With optB88-vdW, we obtain for Pt6GeGaSi (P-6) a heat of formation of -0.4 eV per atom.

With MACE-MPA-0 (machine-learned potential), we obtain for orthorhombic BeO2Zn (Pmn21) a heat of formation of -2.1 eV per atom.

Calculations on tetragonal GeSiW (I4mm) with PBE (remark: doubtful: it includes the strain energy of another functional's geometry) yield a heat of formation of -0.1 eV per atom.

Calculations on Na3Cl2Br (P-6m2) with LAK (remark: doubtful: it includes the strain energy of another functional's geometry) yield a heat of formation of -2.0 eV per atom.

With LDA, we obtain for Ga2AsBi (P3m1) a heat of formation of -0.1 eV per atom.

Calculations on trigonal ordered CdSe0.5Te0.5 (P3m1) with PBEsol yield a heat of formation of -0.4 eV per atom.

With PBE, we obtain for Y2ScGaN4 (R3m) (remark: doubtful: it includes the strain energy of another functional's geometry) a heat of formation of -1.3 eV per atom.

With AM05, we obtain for monoclinic niobium diarsenide (NbAs2) (C2/m) (remark: doubtful: it includes the strain energy of another functional's geometry) a heat of formation of -0.6 eV per atom.

With MACE-MPA-0 (machine-learned potential), we obtain for trigonal CdMg2O4Zn (P3m1) a heat of formation of -2.0 eV per atom.

Calculations on Pt3Se5S (R3) with PET-MAD-S 1.6 (machine-learned potential) (remark: doubtful: it includes the strain energy of another functional's geometry) yield a heat of formation of -0.4 eV per atom.

Calculations on Mo3WS4Se4 (R3m) with r2SCAN (remark: doubtful: it includes the strain energy of another functional's geometry) yield a heat of formation of -0.8 eV per atom.

With r2SCAN, we obtain for rhombohedral Co2Ni2Ru (R-3m) (remark: doubtful: it includes the strain energy of another functional's geometry) a heat of formation of 0.1 eV per atom.